Simulation summary

Calculations on orthorhombic indium aluminum antimonide (InAl₅Sb₆) [Pmm2] with PBEsol yield a vL (polycrystal) of 4.427 km/s, a vt (polycrystal) of 2.468 km/s and an elastic-constant Debye temperature TD of 263.3 K.

With MACE-MPA-0 (machine-learned potential), we obtain for orthorhombic TiSi₃O₈ [Immm] an average volume per atom of 9 Å³ per atom.

Calculations on trigonal SnPBr [P3m1] with LDA yield an effective mass of electrons of 0.39 m_e.

With GW (G0W0@PBE), we obtain for orthorhombic iron disulphide a calculated minimum vertical band gap of 1.272 eV.

Calculations on tetragonal Ge₂SeTe [P4/mmm] (at 2 GPa) with r2SCAN yield an average volume per atom of 24 Å³ per atom.

Calculations on Zn3TlPAs2 [P-6m2] with PET-OMAD-S (machine-learned potential) yield a heat of formation of 0.0 eV per atom.

With r2SCAN, we obtain for a freestanding sheet of tungsten molybdenum telluride (WMoTe₄) a workfunction of 4.7 eV.

Calculations on trigonal PdAu₂Cu intermetallic [P3m1] (at 8 GPa) with PBE yield an average DOS within approximately ±0.2 eV of the Fermi level of 0.414 states/eV per atom.

With PBEsol, we obtain for a freestanding sheet of tungsten(IV) sulfide (+1.5% uniaxial strain in its plane, at right angles to a shortest lattice vector, other dimensions held) (remark: doubtful) a workfunction of 5.7 eV.

Calculations on YInN2 [C2/m] (C2/m order) with PET-OMat-S (machine-learned potential) yield an average volume per atom of 14 Å³ per atom.

Calculations on BaCd3Te4 [Pm-3m] with MACE-MPA-0 (machine-learned potential) yield a heat of formation of -0.5 eV per atom.

Calculations on LiLaHfTiO6 [F-43m] (at 5 GPa) with PBEsol (remark: doubtful) yield a hole effective mass (harmonic mean over directions) of 1.409 m_e.

With PBE+U, we obtain for orthorhombic gadolinium platinum germanide (GdPt₂Ge) [Pnma] a maximum local spin moment of 6.900 μB.

With PBE, we obtain for a sheet of YI3 (on the lattice of SbI3) a calculated minimum vertical band gap of 3.134 eV.

With PBE, we obtain for trigonal WNb₂ intermetallic [P3̄m1] a ρ of 11.85 g cm⁻³, a mean nearest-neighbour distance of 2.814 angstrom, a lattice constant a of 4.610 angstrom, a unit cell dimension c of 2.814 angstrom and an average nearest-neighbor distance at the 8-coordinate Nb site of 2.820 angstrom.

With r2SCAN, we obtain for HfTi3NbN5 [R3m] (+0.5% biaxial strain in the (0001) plane) an average DOS within approximately ±0.2 eV of the Fermi level of 0.406 states/eV per atom.